Simulation summary

[HSE06 (relaxed in HSE06)] F on O's site in amorphous Ga-Zn oxide (Ga:Zn = 1:5), at an O site originally bonded to Ga at 1.82 Å, Ga at 1.84 Å, Zn at 1.98 Å, Fermi level at the conduction band minimum, against ½F2 and ½O2 (remark: a learned potential made the glass; not checked against measurements; one site in one model): formation energy at charge +1 = -0.21 eV
[RPBE//rev-vdW-DF2] the reaction CH3CH2CH2CH2* → CH3CH2CH2CH* + H* on Al/Ir-terminated IrAl(110) (remark: not checked against measurements): ΔE of reaction with adsorbates at infinite separation = -0.02 eV
[r2SCAN + Landauer transport] stack of C11b WSi2(110) (bottom), 7 atomic layers of N-terminated rocksalt TaN(111) (middle) and C11b WSi2(110) (top), layers given from bottom to top, coincidence supercell of 3:7:3 surface cells, strain ≤ 3.4%, close-packed directions rotated by 19° then 19° from one crystal to the next (remark: this method missed its lab check on sharp joins of pure metals; an idealized interface; a layer is distorted or partly rebuilt; sensitive to the cell, as the crystal has few channels; a lower structure may exist): RA product = 37.2 fΩ m², mean electron reflectivity = 83.3 %, G/A (Landauer) = 0.02241 ×10¹⁵ S/m²
[DFT-r2SCAN] In-Ga-Zn oxide (amorphous, 2:1:1 metal atomic ratio), O atom (bonded to 2 In and 2 Zn; 2.49 Å from the defect) at interstitial H (charge -1; as H on metal; nearest metals Zn at 1.7 Å, In at 1.9 Å, In at 2.6 Å, Zn at 2.7 Å and In at 3.0 Å) (remark: not checked against measurements; a learned potential made the glass; usually not the lowest form at this charge; without the cell's charged background, about 0.2 eV higher per unit of positive charge; with the core hole its sign may differ): O 1s binding energy shift in the initial-state approximation, relative to the O mean in the pristine film = -0.59 eV, initial-state ΔBE(O 1s) vs. the same atom without the defect = -0.40 eV
[transition-state theory on optB88-vdW//r2SCAN+rVV10] bare Cu(111) slab, reaction RuCpEt(CO)2 → C9H9O2Ru* + H* (by C-H scission; RuCpEt(CO)2 = dicarbonyl(cyclopentadienyl)(ethyl)ruthenium), in-plane cell area 0.88 nm², pressure of the gas 10 Pa (remark: r2SCAN+rVV10 missed its lab check on sticking probabilities; a lower path may exist; with estimated vibrations): lg(k/s⁻¹) for the reaction starting from the adsorbed state, 250 °C = -3.7
[DFT-PBEsol] RuAl in Pm-3m, randomly placed Al atoms on Ru sites, 2.8 per 100 lattice sites, or 6% of the Ru sites: typical Ru–Ru nearest-neighbor distance = 2.96 Å, typical nearest-neighbor distance from Ru to Al = 2.54 Å, typical Al–Al nearest-neighbor distance = 2.86 Å
[DFT-HSE06] H interstitial near the amorphous HfO2/amorphous InGaZn4O7 interface, host a-InGaZn4O7, depth from interface 2: 0.5 Å, bonded neighbors: 1 O at q = +1, 2 Zn at q = -1 (remark: one site in one model; shallow levels aren't counted): equilibrium charge state over the entire bandgap of amorphous InGaZn4O7 = 1 e
[DFT-r2SCAN] beta-trisilicon tetranitride, Ge_Si-P_Si, defect charge of -1: Bader charge of one N atom 3.3 Å from the defect center = -2.32 e, mean Bader charge on 4 Si atoms at 3.5 Å from the defect centre = 3.10 e, average Bader charge of 2 N atoms 3.6 Å from the defect center (lower-valued of 2 types at that distance) = -2.33 e, q_Bader(N) for one atom 3.6 Å from the defect center (higher of 2 distinct values at this distance) = -2.12 e, Bader charge of one Si atom 3.8 Å from the defect center = 3.10 e, Bader charge of one N atom 4.4 Å from the defect center = -2.34 e
[HSE06-D3(BJ)//r2SCAN+rVV10] (101)-oriented α-cristobalite SiO2 with single ≡Si–OH groups at a surface concentration of 4.9 nm⁻², reaction O-H* + HfCl4 → O-HfCl3* + HCl, slab cell with a surface area of 1.63 nm² (remark: r2SCAN+rVV10 missed its lab check on barriers; a higher saddle may lie on the way): reaction barrier from the adsorbed state = 0.31 eV, transition-state energy referenced to the reactants at infinite separation = -0.91 eV
[r2SCAN+rVV10] (111)-oriented polar orthorhombic Hf0.5Zr0.5O2 (space group Pca2_1) between short-circuited (0001)-oriented ruthenium electrodes, 6 cation planes thick, ordered alloy, hcp Ru strained to fit the film, abrupt single-domain model, polarization counted from cubic fluorite, with Si in place of all the outermost cations at its top interface, polarized toward the top interface, planes counted from the interface that the polarization points away from (remark: not checked against measurements; the film became distorted at an interface): out-of-plane polar cation–anion displacement in cation layer 1 = 0.17 Å, out-of-plane polar cation–anion displacement in cation layer 2 = 0.20 Å, out-of-plane polar cation–anion displacement in cation layer 3 = 0.19 Å, out-of-plane polar cation–anion displacement in cation layer 4 = 0.19 Å, out-of-plane polar cation–anion displacement in cation layer 5 = 0.21 Å, out-of-plane polar cation–anion displacement in cation layer 6 = 0.24 Å
[HSE06 on r2SCAN geometries] amorphous form of InGaZnO4, O atom (bonded to 2 In and 1 Ga; 3.97 Å from the defect) at interstitial H (charge -1; as H on metal; nearest metals Zn at 1.7 Å, In at 1.8 Å, Zn at 2.8 Å, In at 2.8 Å and Ga at 2.9 Å) (remark: such values missed their lab check; a learned potential made the glass; usually not the lowest form at this charge): ¹⁷O NMR quadrupolar coupling parameter C_Q = 6.04 MHz
[r2SCAN+rVV10] wurtzite Al0.67Sc0.33N:Ti with 6.25% cation-site substitution and 2.08% of cation sites vacant for charge compensation, cell and ions relaxed to zero stress, one Al28Sc16Ti3N48 SQS cell, single ferroelectric domain (remark: this method missed its lab check): 33 component of the piezoelectric strain tensor d = 38.2 pm/V, 31 component of the piezoelectric strain tensor d = -12.8 pm/V, 15 component of the piezoelectric strain tensor d = -1.3 pm/V, film piezoelectric modulus d33,f under substrate clamping, along c = 18.00 pm/V
[r2SCAN + transition-state theory with a kT/h prefactor] regular Ga–O bond near the interface between amorphous InGa3Zn2O8 and amorphous Al2O3 on top of it, 1.3 Å into the amorphous Al2O3 from interface 1, total charge 0, reaction: among the atoms of Ga-O + H2, a step that breaks H-H and forms O-H and Al-H (remark: one path at one site in one model; a more direct path may be much lower; a higher saddle may be missing; not checked against measurements): order of magnitude, log10(k/s⁻¹), of the forward rate with zero-point vibrational energy correction at 125 °C = -6.2, order of magnitude, log10(k/s⁻¹), of the forward rate with zero-point vibrational energy correction at 400 °C = 1.8, log10 k_r (s⁻¹, ZPE-corrected, T = 125 °C) = 6.0, log10 k_r (s⁻¹, ZPE-corrected, T = 400 °C) = 9.1
[ωB97M-V/SMD//B3LYP-D4] OH⁻ attack with Si–N bond breaking at the SiF2-NH site of a SiF2NH(SiH2NH)2 ring cluster representing silicon nitride in aqueous medium, 3 additional explicit water molecules, 1 M etchant, associative mechanism (remark: this method missed its lab check): E_el(product complex) − E_el(separated reactants) = -169.3 kJ/mol
[HISS] Si dangling bond (backed by one Ge, one O and one Si) with added OH near the interface of HfO2/SiO2 on Si0.5Ge0.5(001) strained to Si, 0.6 Å into Si0.5Ge0.5 from interface 1 (top (001) face of Si0.5Ge0.5, in contact with SiO2) (remark: one site in one model; the site was built around H, so may be tight; a lower structure may be missing; not checked against measurements): passivation reaction energy (negative if exothermic) exchanging atoms with O2 molecules and H2 molecules (Fermi level at mid-gap of Si0.5Ge0.5) = -4.73 eV, passivation reaction energy (negative if exothermic) from H2O, releasing 1/2 H2 (Fermi level at mid-gap of Si0.5Ge0.5) = -1.97 eV
[transition-state theory with Eckart tunneling on r2SCAN-D4//ωB97X-D3(BJ)] bimolecular gas-phase addition step H2 + WO2Cl2 → WH(O)(OH)Cl2 (remark: not checked against measurements; may be far slower at low pressure): common logarithm of the high-pressure limiting rate coefficient in cm³ molecule⁻¹ s⁻¹ at 100 °C = -31.3, common logarithm of the high-pressure limiting rate coefficient in cm³ molecule⁻¹ s⁻¹ at 200 °C = -27.5, common logarithm of the high-pressure limiting rate coefficient in cm³ molecule⁻¹ s⁻¹ at 300 °C = -24.8, common logarithm of the high-pressure limiting rate coefficient in cm³ molecule⁻¹ s⁻¹ at 400 °C = -22.9